Calculated properties

With r2SCAN meta-GGA, we obtain for RhAs4 (P2_1/c, no. 14) a theoretical bandgap energy of 0.0 eV.
With HSE06 hybrid DFT, we obtain for CaHfBi2 (R3m, no. 160) a theoretical bandgap energy of 0.0 eV.
With HSE06 hybrid DFT, we obtain for CmI2Cl (C2/m, no. 12) a theoretical bandgap energy of 3.9 eV.
With HSE06 hybrid DFT, we obtain for HgPdP2O7 (C2/c) a theoretical bandgap energy of 3.4 eV.
Calculations on HgZnS2 (Pna2_1, no. 33) with r2SCAN meta-GGA yield a theoretical bandgap energy of 1.1 eV.
Calculations on Cs2CdH4 (Pnma) with HSE06 hybrid DFT yield a theoretical bandgap energy of 4.8 eV.
Calculations on Nb3PSe3 (P6_3/m, no. 176) with r2SCAN meta-GGA yield a theoretical bandgap energy of 0.0 eV.
With r2SCAN meta-GGA, we obtain for SrTiIr (P4/nmm, no. 129) a theoretical bandgap energy of 0.0 eV.
Calculations on Rb2PuZrTe4 (P2/m, no. 10) with HSE06 hybrid DFT yield a theoretical bandgap energy of 0.0 eV.
With r²SCAN+rVV10, we obtain for CrPSe3 (P-1) a theoretical bandgap energy of 0.3 eV.
With HSE06 hybrid DFT, we obtain for Cs3Ta2Ni3S8 (C2, no. 5) a theoretical bandgap energy of 2.2 eV.
Calculations on BaNi(CO3)2 (R-3, no. 148) with HSE06 hybrid DFT yield a theoretical bandgap energy of 5.2 eV.
Calculations on K2BiMoO4(PO4) (Ibca) with HSE06 hybrid DFT yield a theoretical bandgap energy of 4.8 eV.
Calculations on Ba4SbAsO (I4mm, no. 107) with GW (G0W0@r²SCAN) yield a theoretical bandgap energy of 1.5 eV.
Calculations on Ac4Al3VO12 (Im-3m, no. 229) with HSE06 hybrid DFT yield a theoretical bandgap energy of 3.0 eV.
With HSE06 hybrid DFT, we obtain for La2YbH8 (Immm, no. 71) a theoretical bandgap energy of 0.8 eV.